Simulation summary

compound & symmetry & case & functional & remark & result \\
\hline
an isolated pair of neutral P and Ti atoms & - & lowest electronic state found, head-on collision, by centre-of-mass energy & scalar-relativistic r2SCAN & not checked against measurements & r$_{min}$ at 300 eV 0.688 Å; r$_{min}$ at 1000 eV 0.447 Å; r$_{min}$ at 3000 eV 0.2919 Å \\
reaction SiFClBrI(g) + e⁻ → SiClBrI(g) + F⁻(g) & - & - & CCSD(T)//ωB97X-D3(BJ) & not checked against measurements & 0 K thermochemical threshold energy 3.09 eV \\
the aqueous cleavage of the Si-O bond of Si(OH)3-OSi(OH)3 (a cluster model of SiO2) by F⁻ & - & 6 further explicit waters, etchant at 1 mol/L, associative path & LC-ωPBE-D3(BJ)/SMD//B3LYP-D4 & this method missed its lab check & Gibbs free energy of association of the separated reactants into the reactant complex at 25 °C -17.3 kJ mol⁻¹; relative Gibbs energy of TS1 (Si-F formation, 25 °C, separated reactants taken as zero) 22.1 kJ mol⁻¹; free energy ΔG of the reaction intermediate referenced to infinitely separated reactants (adduct, 25 °C) 15.6 kJ mol⁻¹; ΔG$_{TS2}$ relative to the free reactants (Si-O breaking, T = 25 °C) 43.1 kJ mol⁻¹; ΔG(separated reactants → product complex) at 25 °C 11.0 kJ mol⁻¹ \\
clean m-HfO$_2$($\bar{1}$11) & - & surface Hf atom (bonded to 6 O, and to C of the adsorbate; 0.8 Å below the adsorbate-free surface's top heavy atom) beside intact adsorbed GaMe3, surface coverage 0.76 nm⁻² & r2SCAN on r2SCAN+rVV10 geometries & - & ground-state Bader charge of Hf 2.64 e; final-state partial charge on Hf from Bader analysis, including the charge of the core hole 2.74 e \\
Si$_2$N$_2$O in the amorphous state & - & one H2O molecule, at rest in the lowest-energy site of one cell, centered 3.14 Å from the nearest atom of the pristine glass, shortest contact H–N 2.48 Å & r2SCAN+rVV10 & a learned potential made the glass; for the intact gas, which may also react with the glass & highest harmonic normal-mode frequency of the gas species with the glass network fixed 3820 cm-1; 2nd highest guest harmonic frequency in the frozen-host approximation 3700 cm-1; harmonic wavenumber ν̃ of the 3rd highest guest mode in a rigid glass matrix 1610 cm-1; 4th highest harmonic eigenfrequency of the guest with the glass immobilised 350 cm-1; 5th highest harmonic eigenfrequency of the guest with the glass immobilised 270 cm-1; 6th highest harmonic eigenfrequency of the guest with the glass immobilised 180 cm-1 \\
monoclinic (P21/c) HfO2 with In on 12.5% of the cation sites and Ta on 12.5% of the cation sites & - & stress-free, one quasi-random Hf24In4Ta4O64 cell & LDA & not checked against measurements & energy relative to the polar orthorhombic Pca2_1 phase -36.4 meV per formula unit \\
a-InGaZnO (In:Ga:Zn = 4:1:1) & - & Zn atom (neighbours O at 1.92, 1.95, 2.15 and 2.24 Å; H at 1.91 Å; nearest metal In at 2.76 Å; 1.9 Å from the defect) at an O vacancy holding one H (charge +1; as H on metal; the missing O was bonded to 3 In and 1 Zn; nearest metals Zn at 1.9 Å, In at 2.1 Å, In at 2.2 Å, In at 2.4 Å and In at 3.6 Å) & HSE06 on r2SCAN geometries & such values missed their lab check; a learned potential made the glass & nuclear quadrupole coupling constant C_Q of ⁶⁷Zn 33.3 MHz; asymmetry parameter of the nuclear quadrupole interaction 0.63 \\
zinc-blende Si$_{0.5}$Ge$_{0.5}$ & F$\bar{4}$3m, no. 216 & vacancy-vacancy pair (VGe–VSi), an ordered alloy, charge -2, spin 1, about Cs symmetry, nucleus: Ge with 3 Si at 2.41 to 2.42 Å, with the most spin, mean of 2 alike & PBEsol on HSE06 geometries & not a gapped ground state in this method; the isotropic part lacks core polarization & isotropic hyperfine coupling A$_{iso}$ of the ⁷³Ge nucleus -68.9 MHz; uniaxial part (A∥ − A$_{iso}$)/2 of the Ge-73 hyperfine tensor -4.47 MHz \\
Cu$_2$O(100) slab with 5.6 bridge-bonded OH per nm² (native Cu oxide model) & - & reaction RuO4 → RuO3* + O*, 1.43 nm² surface unit cell & r2SCAN+rVV10 & not checked against measurements; its electronic state is in doubt & reaction energy from the separated reactants to the adsorbed products -1.40 eV \\
gas-phase dissociative ionization e⁻ + 1-C4F8 → CF2CFCF2 + CF3⁺ + 2 e⁻ & - & parent molecule: octafluoro-1-butene & B2GP-PLYP-D3(BJ)//ωB97X-D3(BJ) & this method's mean absolute error is over its lab check's limit & 0 K thermochemical threshold energy 12.71 eV \\
the gas-phase dissociative ionization e⁻ + BCl3(PMe3) → BCl2(PMe3)⁺ + Cl + 2 e⁻ & - & - & B2GP-PLYP-D3(BJ)//ωB97X-D3(BJ) & not checked against measurements & 0 K thermochemical threshold energy 9.93 eV \\
the reaction Co(CO)3(NO)(g) + 2 SiH3CH3(g) → CoSi2(s) + 3 CO(g) + 2 H2(g) + NO(g) + 2 CH4(g) & - & - & ωB97M(2) with measured sublimation enthalpies and rev-vdW-DF2's formation energy of the solid & the same calculation in ωB97M-V missed its lab check & change in enthalpy on reaction, ΔH, at 298 K 2.11 eV \\
amorphous Ga-Zn oxide (Ga:Zn = 1:2) & - & Zn atom (neighbours O at 1.90, 1.94 and 1.96 Å; nearest metal Ga at 2.97 Å; 3.85 Å from the defect) at an O vacancy (charge +1; the missing O was bonded to 1 Ga and 3 Zn; nearest metals Ga at 2.0 Å, Zn at 2.1 Å, Zn at 2.3 Å, Zn at 2.4 Å and Zn at 3.5 Å) & HSE06 on r2SCAN geometries & not checked against measurements; a learned potential made the glass; the isotropic part lacks core polarization; this form is never the stable one in HSE06 & isotropic value of the ⁶⁷Zn hyperfine A tensor 17.1 MHz; smallest-magnitude principal component of the zinc-67 hyperfine interaction 16.5 MHz; ⁶⁷Zn hyperfine principal value (intermediate in magnitude) 16.8 MHz; largest-magnitude ⁶⁷Zn A-tensor principal component 18.0 MHz \\
isolated neutral B–Pd atom pair & - & lowest-energy state found, zero impact parameter, as a function of c.m. collision energy & scalar-relativistic Hartree-Fock & not checked against measurements & r$_{min}$ at 1 eV 1.413 Å; r$_{min}$ at 3 eV 1.328 Å; r$_{min}$ at 10 eV 1.173 Å; r$_{min}$ at 30 eV 0.996 Å; r$_{min}$ at 100 eV 0.789 Å; r$_{min}$ at 300 eV 0.589 Å \\
hafnon (HfSiO$_4$) & - & Hf-site vacancy (VHf), total spin moment of 1 μB in the +1 charge state and 0 μB in the 0 charge state & HSE06 + one-dimensional multiphonon theory & the carrier changes its orbital on the way; from an extrapolated curve; near or past the s-wave limit, so it only shows fast capture; such values missed their lab check badly, and real capture can be far faster & hole capture cross section by direct multiphonon emission at 300 K for the defect in charge state 0 2.4e-14 cm²; hole capture cross section by direct multiphonon emission at 150 K for the defect in charge state 0 3.5e-14 cm²; hole capture cross section by direct multiphonon emission at 450 K for the defect in charge state 0 1.8e-14 cm²; direct multiphonon hole capture coefficient at 300 K for the defect in charge state 0 1.5e-07 cm³/s; apparent activation energy E$_σ$ for hole capture at charge 0, from the cross-section near 300 K -0.02 eV \\
amorphous In-Zn mixed oxide with a molar In-to-Zn ratio of 1:2 & - & O atom (bonded to 1 In and 3 Zn; 2.64 Å from the defect) (the lower in coupling of 2 such) at an O vacancy holding one H (charge -1; as H on metal; the missing O was bonded to 2 In and 2 Zn; nearest metals Zn at 1.9 Å, Zn at 2.0 Å, In at 2.2 Å, In at 2.4 Å and Zn at 3.3 Å) & HSE06 on r2SCAN geometries & such values missed their lab check; a learned potential made the glass; it may ionize in a larger cell; metals trap two of the electrons, and in HSE06 such forms are almost never as stable as charge +1 & ¹⁷O quadrupole coupling constant (C_Q) 2.51 MHz \\
bare Ru(0001) & - & reaction Ru(dmbd)(CO)3 → C9H9O3Ru* + H* (by C-H scission; Ru(dmbd)(CO)3 = tricarbonyl(2,3-dimethylbutadiene)ruthenium) at a full inhibitor layer of 3-hexyne (bound by hexyne → C6H9* + ½ H2; 3.2 per nm²), less one molecule per cell,, 1.57 nm² cell, gas at 10 Pa & transition-state theory on optB88-vdW//r2SCAN+rVV10 & not checked against measurements; a product has no bond to the surface, and might desorb; with estimated vibrations & common logarithm of the rate coefficient for the reverse process (per second) at 250 °C 10.5 \\
gaseous Te(NMe2)(OH) & - & name: (dimethylamido)(hydroxo)tellurium & r2SCAN-D4//ωB97X-D3(BJ) & not checked against measurements & vertical ionization energy 7.98 eV; adiabatic IE 7.28 eV; adiabatic electron affinity (AEA) 0.87 eV; vertical photodetachment energy of the anion 1.90 eV \\
low-density amorphous InGaZnO$_4$ (5.24 g/cm³) & - & O atom (bonded to 2 In, 1 Ga and 1 Zn; 3.39 Å from the defect) at an O vacancy holding one H (charge -1; as H on metal; the missing O was bonded to 1 In, 1 Ga and 1 Zn; nearest metals Zn at 1.6 Å, Ga at 2.1 Å, In at 2.7 Å, In at 3.6 Å and In at 3.7 Å) & r2SCAN & such values missed their lab check; a learned potential made the glass; metals trap two of the electrons, and in HSE06 such forms are almost never as stable as charge +1; includes a lasting rearrangement of the glass & ¹⁷O quadrupole coupling constant (C_Q) 2.31 MHz; asymmetry parameter of the nuclear quadrupole interaction 0.53 \\
one Fe adatom on free-standing monolayer 1H-MoS$_2$ with one Mo replaced by Re & - & - & rev-vdW-DF2 on r2SCAN+rVV10 geometries & the same calculation in r2SCAN+rVV10 missed its lab check & binding energy at the global-minimum site with respect to the free atom, positive if bound 2.90 eV; saddle-point energy for passing through, measured from the free-atom limit -1.05 eV; ΔE at the most stable site, relative to an adatom on the defect-free sheet -0.61 eV; saddle-point energy for permeation through the sheet, relative to an adatom on the pristine sheet 1.24 eV \\
Cl on O's site in amorphous In-Ga oxide (In:Ga = 1:2) & - & at an O site originally bonded to Ga at 1.79 Å, Ga at 1.83 Å & HSE06 (relaxed in HSE06) & a learned potential made the glass; not checked against measurements; one site in one model & ΔE for filling V_O with ½Cl$_2$ (q = 0 → +1, E$_F$ = E$_{CBM}$, negative if favorable) -0.07 eV; ΔE for filling V_O with ½Cl$_2$ (q = +2 → +1, E$_F$ = E$_{CBM}$, negative if favorable) -2.58 eV \\
isolated neutral H–Se atom pair & - & lowest-energy state found, zero impact parameter, as a function of c.m. collision energy & scalar-relativistic ωB97M-V & not checked against measurements & r$_{min}$ at 1 eV 1.036 Å; r$_{min}$ at 3 eV 0.978 Å; r$_{min}$ at 10 eV 0.852 Å; r$_{min}$ at 30 eV 0.681 Å; r$_{min}$ at 100 eV 0.4622 Å; r$_{min}$ at 300 eV 0.2948 Å \\
α-quartz SiO2 & P3221 & Sn on Si's site next to interstitial H, charge 0, spin 1/2, about C1 symmetry, nucleus: O with 2 Si at 1.62 Å, 2.97 Å from the atom with the most spin & PBEsol on HSE06 geometries & - & isotropic hyperfine interaction with the oxygen-17 nucleus -50.3 MHz; axial component of the ¹⁷O hyperfine tensor, (A∥ − A$_{iso}$)/2 -6.73 MHz; ¹⁷O C$_Q$ -5.11 MHz; spin density integrated over the atom's Voronoi cell 0.075 electrons \\
rutile TiO2 with 1 Be for Ti and 1 W for Ti in 8 formula units & - & lowest arrangement found, stress-free, space group P1 & PBEsol & not checked against measurements; the rutile cell is partly reconstructed & lowest zone-centre optical mode frequency (24-atom cell, LO–TO splitting neglected) 73 cm-1; highest long-wavelength optical phonon frequency (24-atom cell, no longitudinal-transverse splitting) 901 cm-1 \\
complex of one oxygen vacancy and 2 hydrogen atoms near the a-SiO$_2$/a-InGaZnO$_4$ interface & - & depth in a-InGaZnO$_4$ = 0.8 Å, relative to interface 1 & HSE06 & one site in one model; the passivant doesn't stay bonded at the defect; this method missed its lab check & isotropic hyperfine coupling constant A$_{iso}$ of the 115In nucleus with the most spin density, charge state +3 7541.8 MHz \\
B1 MgO & - & Sb atom occupying a Mg lattice site (SbMg), in the q = +1 charge state & r2SCAN + T-matrix & not checked against measurements; the defect's scattering is probably a little low; a weak resonance can come from the cell's size & phonon-scattering resonance frequency f$_{res}$ 4.1 THz \\
Bi-substituted 3C-SiC (F-43m, 1.56% of the C sublattice, dopant concentration 7.6×10²⁰ cm⁻³) & - & regularly spaced neutral dopants, constrained to the pristine r2SCAN cell, no SO coupling & r2SCAN & not checked against measurements & ΔE$_{CBM}$ (doped minus undoped, host cores aligned) -0.084 eV; spectral weight P$_{Km}$(k) of the conduction band edge state 97 %; Bi character at the bottom of the conduction band 2.0 % \\
Mo & Im-3m & Y on Mo's site & PBEsol + defect scattering theory & - & Δρ$_0$/c in the dilute limit 2.78 μΩ cm per at.% \\
bixbyite In$_2$O$_3$ & Ia$\bar{3}$, no. 206 & Ti-O pair ($\mathrm{Ti_{In}}$–$\mathrm{O_{i}}$), charge 0, spin 1/2, on the In site with 6 O at a mean 2.19 Å, about C1 symmetry, nucleus: In with 6 O at 2.12 to 2.20 Å, 3.76 Å from the atom with the most spin & PBEsol on HSE06 geometries & this charge is never the stable one & C$_Q$(¹¹⁵In) 119 MHz; spin density integrated over the atom's Voronoi cell 0.001 electrons \\
gas-phase reaction As(NHtBu)3 → As(NHtBu)2 + NHtBu & - & - & PBE0-D3(BJ) & - & As-N bond length to the leaving ligand in the reactant 1.857 Å; overall Wiberg-Mayer bond order between the leaving ligand and the rest of the complex 0.89; relaxed force constant of the breaking bond 265 N/m; atoms-in-molecules (AIM) charge on the leaving ligand in the reactant -0.48 e; vertical electronic dissociation energy (unrelaxed fragments) 284 kJ mol⁻¹ \\
Ga(CH$_3$)$_3$ + Si$_2$H$_6$ → Ga(SiH$_3$)(CH$_3$)$_2$ + SiH$_3$CH$_3$ (silylation, gas phase) & - & - & ωB97M-V//ωB97X-D3(BJ) & not checked against measurements & ΔH‡ (298 K, singlet path, vs. separated reactants) 135.9 kJ mol⁻¹ \\
polar orthorhombic (Pca21) HfO2 with Te on 12.5% of the cation sites & - & stress-free, one quasi-random Hf28Te4O64 cell, single domain, axis 1 the long one and 3 along the polarization as counted from fluorite & r2SCAN & not checked against measurements & elastic tensor component C$_{44}$ 95 GPa; elastic tensor component C$_{55}$ 91 GPa; elastic tensor component C$_{66}$ 114 GPa \\